Calculated properties

We ran PBE on a sheet of SnSb2Se2Te2 (remark: doubtful) and found that its electron affinity is 4.8 eV.

We ran PBEsol0 on ZnCdHg2S4 (P-42m) (remark: doubtful: it includes the strain energy of another functional's geometry) and found that its energy of mixing from CdHg3S4 and Zn3CdS4 in the P-43m structure is 3.813 meV/atom.

When SnZnCu(110) surface (Fmmm, #69) (film thickness 4.5 Å) is calculated with PBEsol, the work function is 4.5 eV.

We ran r²SCAN on Fe2BaP2O8(100) surface (P-1, #2) (film thickness 8.1 Å) (remark: doubtful: it includes the strain energy of another functional's geometry) and found that its surface energy is 0.6 J/m².

When GaLiGe (F-43m, #216) is calculated with vdW-DF-C09, the density of states within about 0.4 eV of the Fermi level is 0.060 states/eV per atom, the shear modulus (Hill average) is 38.08 GPa, the Young's modulus (Hill average) is 92.50 GPa, the elastic constant C11 is 92.53 GPa, the elastic constant C12 is 34.71 GPa and the elastic constant C44 is 45.80 GPa.

We ran PBE on NbTiCaBaO6 (Pmmm, #47) (remark: doubtful: it includes the strain energy of another functional's geometry) and found that its formation energy is -2.9 eV per atom.

We ran PBE on ilmenite NaSbO3 and found that its highest zone-centre vibration of the computed cell is 620.7 cm⁻¹.

We ran LDA on a (11-20) film of BaSn5 (about 8 Å thick, with Ge for the outermost Sn) (remark: doubtful) and found that its density of states within about 0.2 eV of the Fermi level is 0.781 states/eV per atom.

We ran PBE+D3(BJ) on Ga substituting for W (site 2 of 2) in NbW2MoSe8 (Pmm2) (1 in 4) and found that its density of states within about 0.4 eV of the Fermi level is 0.333 states/eV per atom.

We ran r²SCAN on Ge3C(11-20) surface (P-6m2, #187) (film thickness 5.4 Å) and found that its density of states within about 0.2 eV of the Fermi level is 0.239 states/eV per atom.

We ran PBEsol on Ti2CaSrO6(100) surface (I-42m, #121) (film thickness 5.4 Å) and found that its calculated band gap is 3.3 eV.

When v_O⁰ in a sheet of LiOH (24-atom supercell, referenced to the pure elements) is calculated with MACE-MPA-0+D3(BJ) (machine-learned potential), the formation energy is 4.7 eV.

When PtSnTiSe6 (P3m1, #156) is calculated with PBE+D3(BJ), the density of states within about 0.4 eV of the Fermi level is 0.277 states/eV per atom.

We ran LDA on v_Br⁰ in tetragonal BiOBr (P4/nmm, #129) (24-atom supercell, referenced to the pure elements) and found that its formation energy is 3.2 eV.

When the (11-20) surface of GaAlN2 (P3m1) (9.5 Å film) is calculated with PBEsol, the electron affinity is 3.6 eV.

When AlGa2B3N6 (Cm) is calculated with PBEsol, the calculated smallest direct gap is 3.677 eV.

When P_Si (next to 2 C) in Si3C (P-4m2, #115) (doped with 8.33% phosphorus) is calculated with PBE, the density of states within about 0.4 eV of the Fermi level is 0.152 states/eV per atom.

We ran PET-OMAD-S (machine-learned potential) on v_Se⁰ (site 3 of 3) in Sb4Te3Se3 (P1, #1) (30-atom supercell, referenced to the pure elements) and found that its formation energy is 1.7 eV.

When an ultrathin sheet of GaSe is calculated with PBE+D3(BJ), the electron affinity is 3.8 eV.

We ran HSEsol on Hf2LaKO6(100) surface (Imm2, #44) (film thickness 8.8 Å) (remark: doubtful: the cells may differ in a second way, such as a distortion that only some of them made, so their differences needn't come from the stated change) and found that its calculated band gap is 5.2 eV.

We ran LDA on V2ZrHfTe8 (P2/m, #10) (remark: doubtful: it includes the strain energy of another functional's geometry) and found that its formation energy is -0.5 eV per atom.

We ran PBEsol on IrNa4O4(001) surface (I4/m, #87) (film thickness 4.7 Å) and found that its work function is 3.1 eV.

We ran PBEsol on S_P (site 1 of 2) in Ni16Mn6P7 (Fm-3m, #225) (site fraction 1/7) and found that its density of states within about 0.4 eV of the Fermi level is 0.478 states/eV per atom, its spin polarisation near the Fermi level is -16.20 %, its net spin moment of the cell is 23.23 μB and its largest spin moment on one atom is 3.441 μB.

We ran PET-OMAD-S (machine-learned potential) on Na3PSe4(100) surface (P-42_1c, #114) (film thickness 11.0 Å) and found that its surface energy is 0.3 J/m².